Task: estimate the SevenNet-l3i5 (machine-learned potential) result for NiCu6Al (space group R-3m).
Answer: energy of formation 0.0 eV per atom

Q: What does PET-OMat-S (machine-learned potential) give for PdAg5Sn2 (space group Pmm2)?
A: The energy of formation is -0.1 eV per atom.

Task: estimate the WC result for Pb2Hg2SeTe3 (space group Pm) (remark: doubtful: it includes the strain energy of another functional's geometry).
Answer: energy of formation -0.2 eV per atom

Task: estimate the MACE-MPA-0 (machine-learned potential) result for Li4CS6O (space group P31m).
Answer: energy of formation -0.5 eV per atom

Task: estimate the PET-OMAD-S (machine-learned potential) result for HfCu (space group Pm-3m).
Answer: energy of formation -0.1 eV per atom

Q: What does r2SCAN+D3(BJ) give for AlB4N3Sb2 (space group Cm)?
A: The energy of formation is 0.0 eV per atom.

Task: estimate the LAK result for W2MoO9 (space group Cmmm) (remark: doubtful: it includes the strain energy of another functional's geometry).
Answer: energy of formation -2.3 eV per atom

Task: estimate the DFT (LDA) result for TaNi6Ge3Si3 (space group P-6m2) (remark: doubtful: it includes the strain energy of another functional's geometry).
Answer: energy of formation -0.4 eV per atom

Task: estimate the TPSS result for NiW3 (space group Fm-3m) (remark: doubtful: it includes the strain energy of another functional's geometry).
Answer: energy of formation 0.3 eV per atom

Task: estimate the DFT (PBE) result for YNi4Zn4Al4 (space group I4/mmm).
Answer: energy of formation -0.5 eV per atom

Task: estimate the DFT (PBE) result for CuCdO2 (space group P4/nmm) (remark: doubtful: it includes the strain energy of another functional's geometry).
Answer: energy of formation -0.5 eV per atom

Q: What does DFT (PBEsol) give for Cs2AgAuCl6 (space group Fm-3m)?
A: The energy of formation is -1.1 eV per atom.